Simulation summary

Task: estimate the AMSET, without screening, in r²SCAN with spin-orbit coupling result for Ag3VO4 (space group C2/c) (temperature: 900, carriers: electrons, doping: 19).
Answer: μ_e (AMSET, 900 K) 2 cm²/(V s), AMSET-predicted Seebeck coefficient α at 900 K for 10¹⁹ cm⁻³ electron doping -529 μV K⁻¹ and AMSET-calculated power factor (PF) at 900 K, maximised over electron concentration 5.3 μW/(cm K²)

Task: estimate the AMSET without the carriers' screening of phonons (r²SCAN's bands fitted to HSE06's, with spin-orbit coupling) result for cubic Cd1 Mg3 Te4 (space group P-43m).
Answer: μ_e (AMSET, 900 K) 51 cm²/(V s), AMSET-calculated power factor (PF) at 900 K, maximised over electron concentration 5.1 μW/(cm K²), AMSET-predicted Seebeck coefficient α at 900 K for 10¹⁹ cm⁻³ electron doping -240 μV K⁻¹, peak dimensionless figure of merit for electron carriers at 900 K with an assumed phonon thermal conductivity κ_ph 0.33, second-best-axis μ_n at 900 K computed with AMSET 51 cm²/(V s) and intrinsic electron–polar-phonon scattering rate at 900 K 153.4 per ps

Task: estimate the AMSET without the carriers' screening of phonons (r²SCAN's bands fitted to HSE06's, with spin-orbit coupling) result for monoclinic Cu2 S1 Se3 Si1 Zn1 (space group Cm).
Answer: μ_e (AMSET, 900 K) 95 cm²/(V s), AMSET-calculated power factor (PF) at 900 K, maximised over electron concentration 8.0 μW/(cm K²), AMSET-predicted Seebeck coefficient α at 900 K for 10¹⁹ cm⁻³ electron doping -235 μV K⁻¹, peak dimensionless figure of merit for electron carriers at 900 K with an assumed phonon thermal conductivity κ_ph 0.49, second-best-axis μ_n at 900 K computed with AMSET 97 cm²/(V s) and intrinsic electron–polar-phonon scattering rate at 900 K 77.5 per ps

Task: estimate the AMSET without the carriers' screening of phonons (r²SCAN's bands fitted to HSE06's, with spin-orbit coupling) result for wolframite-type MgWO4 (space group P2/c).
Answer: μ_e (AMSET, 900 K) 0.0 cm²/(V s), AMSET-calculated power factor (PF) at 900 K, maximised over electron concentration 1.6 μW/(cm K²), AMSET-predicted Seebeck coefficient α at 900 K for 10¹⁹ cm⁻³ electron doping -580 μV K⁻¹, peak dimensionless figure of merit for electron carriers at 900 K with an assumed phonon thermal conductivity κ_ph 0.14, second-best-axis μ_n at 900 K computed with AMSET 0.0 cm²/(V s) and intrinsic electron–polar-phonon scattering rate at 900 K 1004.2 per ps

Task: estimate the AMSET without the carriers' screening of phonons (r²SCAN's bands fitted to HSE06's, with spin-orbit coupling) result for triclinic Bi1 O4 Zr1 (space group P-1).
Answer: μ_e (AMSET, 900 K) 2 cm²/(V s), AMSET-calculated power factor (PF) at 900 K, maximised over electron concentration 1.6 μW/(cm K²), AMSET-predicted Seebeck coefficient α at 900 K for 10¹⁹ cm⁻³ electron doping -417 μV K⁻¹, peak dimensionless figure of merit for electron carriers at 900 K with an assumed phonon thermal conductivity κ_ph 0.14, second-best-axis μ_n at 900 K computed with AMSET 2 cm²/(V s) and intrinsic electron–polar-phonon scattering rate at 900 K 614.1 per ps

Task: estimate the AMSET without the carriers' screening of phonons (r²SCAN's bands fitted to HSE06's, without spin-orbit coupling) result for rhombohedral Mo2 O9 Ra3 (space group R-3c) (temperature: 900, bands: hse06, carriers: electrons, doping: 19).
Answer: μ_e (AMSET, 900 K) 0.0 cm²/(V s), second-best-axis μ_n at 900 K computed with AMSET 0.0 cm²/(V s), ratio of POP to total scattering rate for electrons in the pristine crystal at T = 900 K 99 %, intrinsic electron–polar-phonon scattering rate at 900 K 1665.7 per ps, electron drift mobility μ computed using AMSET at a carrier density of 10¹⁹ cm⁻³ and 900 K 0.0 cm²/(V s) and AMSET n-type conductivity at 900 K for n = 10¹⁹ cm⁻³ 0.00 S/cm

Q: What does AMSET without the carriers' screening of phonons (r²SCAN's bands fitted to HSE06's, with spin-orbit coupling) give for tetragonal K2UO4 (potassium uranate) (space group I4/mmm)?
A: The μ_e (AMSET, 900 K) is 0.0 cm²/(V s), the AMSET-calculated power factor (PF) at 900 K, maximised over electron concentration is 1.2 μW/(cm K²), the AMSET-predicted Seebeck coefficient α at 900 K for 10¹⁹ cm⁻³ electron doping is -531 μV K⁻¹, the peak dimensionless figure of merit for electron carriers at 900 K with an assumed phonon thermal conductivity κ_ph is 0.10, the second-best-axis μ_n at 900 K computed with AMSET is 1 cm²/(V s) and the intrinsic electron–polar-phonon scattering rate at 900 K is 1298.4 per ps.

Task: estimate the AMSET without the carriers' screening of phonons (r²SCAN's bands fitted to HSE06's, with spin-orbit coupling) result for tetragonal In2 Mo1 O6 (space group P4_2/mnm).
Answer: μ_e (AMSET, 900 K) 5 cm²/(V s), AMSET-calculated power factor (PF) at 900 K, maximised over electron concentration 2.4 μW/(cm K²), AMSET-predicted Seebeck coefficient α at 900 K for 10¹⁹ cm⁻³ electron doping -369 μV K⁻¹, peak dimensionless figure of merit for electron carriers at 900 K with an assumed phonon thermal conductivity κ_ph 0.19, second-best-axis μ_n at 900 K computed with AMSET 3 cm²/(V s) and intrinsic electron–polar-phonon scattering rate at 900 K 464.7 per ps